DFT results

| Compound | Space group | System | Method | Remark | Valence band maximum below the vacuum level [eV] | experiment |
|---|---|---|---|---|---|---|
| CdZnSe2 | R3m | (11-20) surface, 12.6 Å film | HSE06@PBE | - | 6.3 | - |
| orthorhombic GaSc₂N₃(010) surface | Immm | slab thickness = 4.5 Å | PBE | - | 4.0 | - |
| monoclinic Ga₂Sc₃N₅(100) surface | C2/m | slab thickness = 3.5 Å | LDA | - | 5.2 | - |
| monoclinic BiSb₃Se₃Te₃ | Pm | sheet, 2L | PBE+D3(BJ) | doubtful | 4.7 | - |
| tetragonal Li₃PS₂Se₂(100) surface | P4̄2₁m | slab thickness = 9.2 Å | PBE | - | 5.9 | - |
| gallium phosphide(110) surface | - | slab thickness = 5.8 Å | LAK | - | 5.8 | ionisation energy = 5.98 eV (single crystal, (110) face, 1x1 surface) |
| rhombohedral SiSn(112̄0) surface | R3̄m | 8.5 Å thick hydrogen-passivated film | PBE | - | 4.5 | - |
| trigonal Ag₂BaS₂(112̄0) surface | P3̄m1 | slab thickness = 8.6 Å | r2SCAN+D4 | - | 4.1 | - |